Compound  System  Functional  Remark  Energy relative to the polar o-phase (Pca2_1) [meV per formula unit]
Tb-doped antipolar orthorhombic Pbca Hf0.5Zr0.5O2 with 12.5% Tb on the cation sites and 3.12% charge-compensating O vacancies on the O sites  σ = 0, single SQS configuration, Hf14Zr14Tb4O62  r2SCAN meta-GGA  not checked against measurements  0.0
Sc/W co-doped tetragonal ZrO2 (P42/nmc) with 12.5% Sc and 6.25% W on the cation sites  σ = 0, single SQS configuration, Zr26Sc4W2O64  GGA-PBEsol  the same calculation in r2SCAN+rVV10 missed its lab check  -0.7
t-phase Hf0.25Zr0.75O2 (space group P42/nmc) with 3.12 cation% Si  σ = 0, single SQS configuration, Zr24Hf7SiO64  DFT-LDA  the same calculation in r2SCAN+rVV10 missed its lab check  -17.9
Ba/Mo co-substituted ZrO2 (monoclinic, P21/c) with cation fractions of 3.12% and 3.12%, respectively  σ = 0, single SQS configuration, Zr30BaMoO64  GGA-PBEsol  not checked against measurements  -39.2
Hf0.5Zr0.5O2 in the tetragonal P42/nmc structure with Sc replacing 3.12% of the cations and F replacing 1.56% of the anions  σ = 0, single SQS configuration, Zr16Hf15ScO63F  r2SCAN meta-GGA  the same calculation in r2SCAN+rVV10 missed its lab check  59.3
antipolar orthorhombic (Pbca) ZrO2 with N on 3.12% of the anion sites and Cl on 3.12% of the anion sites  Zr32O60N2Cl2 supercell, zero stress  r2SCAN+rVV10  not checked against measurements  -13.6
Pbcn-phase HfO2 with Ba and W substituting 6.25% and 6.25% of the cations, respectively  σ = 0, single SQS configuration, Hf28Ba2W2O64  HSE06 on r2SCAN+rVV10 geometries  not checked against measurements  -42.7
Pbcn-phase Hf0.5Zr0.5O2 with Ge and Ti substituting 3.12% and 3.12% of the cations, respectively  σ = 0, single SQS configuration, Hf15Zr15GeTiO64  HSE06 on r2SCAN+rVV10 geometries  not checked against measurements  -2.0